Simulation summary

## gaseous Ir(O)H2⁻, singlet, anion of: dihydridooxoiridium
ωB97X-D3(BJ) results
harmonic wavenumber (mode 1 of 6 in ascending order): 587 cm-1
harmonic wavenumber (mode 2 of 6 in ascending order): 646 cm-1
harmonic wavenumber (mode 3 of 6 in ascending order): 725 cm-1
harmonic wavenumber (mode 4 of 6 in ascending order): 900 cm-1
harmonic wavenumber (mode 5 of 6 in ascending order): 2172 cm-1
harmonic wavenumber (mode 6 of 6 in ascending order): 2212 cm-1

## sapphire (alumina), (Vac_O–C_Al) defect complex, charge +1, C1 symmetry, local vibrational mode: the highest of 2, mainly a stretch of O-C
r2SCAN meta-GGA results
remark: its lab check passed, but had no case like this
harmonic wavenumber: 1159 cm-1
harmonic wavenumber (¹³C in place of ¹²C at the defect's C): 1132 cm-1
harmonic wavenumber (¹⁸O in place of ¹⁶O at an O 1.33 Å from the defect's C): 1139 cm-1

## wurtzite gallium nitride, (H_i–Zn_Ga) defect complex, charge 0, C3v symmetry, local vibrational mode: the 2nd highest of 3, 2-fold degenerate
HSE06 at r2SCAN's lattice results
remark: may lie within the host's longitudinal optical band
harmonic wavenumber: 759 cm-1

## cubic gallium arsenide, (Vac_Ga–B_Ga) defect complex, charge -3, Cs symmetry, local vibrational mode: the 2nd highest of 3
PBEsol at r2SCAN's lattice results
harmonic wavenumber (64-site cell, one k-point): 477 cm-1